compound	space group	system	theory	result
PdPt3Se8	R-3m	-	HSE06 hybrid DFT	computed monolayer bandgap E_g 1.34 eV
Ba3Sb4O	P2_1/c	(001) surface plane, Ba-terminated, with Ba and Sb beneath	r²SCAN+rVV10	surface relaxation Δz of the outer Ba atoms (relative to the slab center, outward positive) -0.15 Å